Q: What does r²SCAN give for TeOF₂ (space group P2₁, No. 4)?
A: The theoretical minimum direct band gap is 4.87 eV and the theoretical Eg^SOC is 4.71 eV.

Task: estimate the r2SCAN with HSE06 band edges result for a Ho-on-Ca substitution in CaZr₂TeO₈ (space group Cmmm, No. 65).
Answer: number of unpaired spins in the +1 charge state (4f electrons not counted) 0.00, number of unpaired spins in the 0 charge state (4f electrons not counted) 1 and number of unpaired spins in the -1 charge state (4f electrons not counted) 0.00

Q: What does r²SCAN give for a (10-3)-oriented surface of calcium pyroborate (space group P2₁/c, No. 14) (top layer O (out of CaBO₄), then CaBO₃ (out of CaBO₄) and CaBO)?
A: The energy of filled surface states above the top of the valence band is 0.30 eV, the empty surface state depth below EC is 0.37 eV and the mean tensile surface stress (τ11 + τ22)/2 is 0.3 N/m.

Q: What does r2SCAN with HSE06 band edges give for a Ti-on-Ta substitution in Sr₄Ta₂O₉ (space group P6₃/m, No. 176) (in the growth that favours it most)?
A: The formation energy for EF in the middle of the band gap is -0.03 eV.

Task: estimate the r2SCAN with HSE06 band edges result for C on Al's site in rhombohedral Al4C3 (space group R-3m) (site 6c at 0 0 0.13, in the growth that favours it most).
Answer: energy of formation for net charge +1 with the electron chemical potential at the VBM 2.80 eV, energy of formation for net charge 0 with the electron chemical potential at the VBM 4.73 eV and energy of formation for net charge -1 with the electron chemical potential at the VBM 7.38 eV

Task: estimate the HSE06 result for the (101) surface of SrS3 (space group P-421m) (ending in S over Sr, from the bulk band edges).
Answer: electron affinity χ 2.80 eV

Q: What does r²SCAN give for a neutral Ca-site vacancy in rock-salt calcium oxide (Ca-rich)?
A: The formation energy E_f is 9.10 eV.

Task: estimate the HSE06 result for C on O's site next to Zr on Hf's site in monoclinic HfO2 (space group P21/c) (remark: C_O–Zr_Hf(+6) has rearranged away from the named sites; C_O–Zr_Hf(+6) may not be converged).
Answer: (4+/6+) thermodynamic transition level above the valence band edge 2.04 eV and (4+/6+) thermodynamic transition level below the conduction band edge 3.65 eV

Task: estimate the r2SCAN+rVV10 with HSE06 band edges result for a Cr-on-Ge substitution in GeSeS (space group P2₁/c, No. 14).
Answer: zero-phonon transition energy for hole capture by the q = -1 defect 1.51 eV, lattice reorganization energy λ (h⁺ capture, initial q = -1) 0.52 eV, ⟨ħω⟩ (h⁺ capture, initial q = -1) 17 meV, classical nonradiative hole-trapping barrier (defect charge -1 before capture) 0.47 eV, photoluminescence peak energy for radiative recombination of a valence-band hole with the defect in charge state -1 0.99 eV and PL band width W(300 K) for hole capture by the -1 state 0.39 eV

Q: What does r²SCAN give for the (001) surface of VMoAs2 (space group Pmc21) (ending in As over V)?
A: The work function φ is 5.18 eV.

Task: estimate the r2SCAN+rVV10 with HSE06 band edges result for Se vacancy in KLi2AsSe4 (space group I-42m) (in the growth that favours it most) (remark: further charges may be stable).
Answer: formation energy for EF in the middle of the band gap 0.74 eV

In the lab, SnO2 (P42/mnm) shows an electron affinity of 4.8 eV.
Task: estimate the HSE06 result for the (110) surface of α-PbO2-type SnO2 (space group Pbcn) (ending in O over Sn, from the bulk band edges).
Answer: electron affinity χ 5.69 eV